{"compound": "I5Na4Tl", "space_group": "No. 71", "system": "(100) surface plane, thickness t = 9.1 Å", "method": "HSEsol", "calculated band gap [eV]": 3.63}
{"compound": "BaO3", "space_group": "No. 41", "method": "hybrid DFT (HSE06)", "calculated band gap [eV]": 4.31}
{"compound": "Ge2Si2TaW", "space_group": "No. 123", "system": "(110) surface plane, thickness t = 6.9 Å", "method": "HSE12s+SOC", "calculated band gap [eV]": 0.00}
{"compound": "MgZn2WN4", "space_group": "I-42m", "system": "(100) surface, 9.4 Å film", "method": "HISS", "calculated band gap [eV]": 1.76}
{"compound": "WPd4Au", "space_group": "Pmmm", "system": "(110) surface, 9.1 Å film", "method": "DFT (r2SCAN)", "calculated band gap [eV]": 0.00}
{"compound": "AlNbO4", "space_group": "No. 13", "method": "DFT-PBEsol", "calculated band gap [eV]": 3.23}
{"compound": "orthorhombic FeS2", "method": "hybrid DFT (HSE06)", "calculated band gap [eV]": 2.18}
{"compound": "MgPb3SnS5", "space_group": "R3m", "system": "(11-20) surface, 4.0 Å film", "method": "hybrid DFT (HSE06)", "calculated band gap [eV]": 2.61}
{"compound": "Rb2HOBr", "space_group": "P21/m", "method": "DFT (LDA)", "calculated band gap [eV]": 3.12}
{"compound": "BaLi2O2", "space_group": "No. 164", "method": "hybrid DFT (HSE06)", "calculated band gap [eV]": 4.60}
{"compound": "Zr2N2O", "space_group": "I4/mmm", "system": "(101) surface, 7.5 Å film", "method": "r2SCAN+D3(BJ)-ATM+SOC", "calculated band gap [eV]": 2.67}
{"compound": "B2CrTa", "space_group": "No. 6", "method": "DFT (r2SCAN)", "calculated band gap [eV]": 0.00}
{"compound": "Zr2CoPt", "space_group": "Pmc21", "method": "DFT-PBEsol", "calculated band gap [eV]": 0.00}
{"compound": "Pt8In", "space_group": "I4/mmm", "method": "HISS", "calculated band gap [eV]": 0.00}
{"compound": "ordered Ba0.5Ca0.5S", "space_group": "No. 194", "method": "hybrid DFT (HSE06)", "calculated band gap [eV]": 3.00}
{"compound": "NbPdSi", "space_group": "No. 62", "method": "hybrid DFT (HSE06)", "calculated band gap [eV]": 0.00}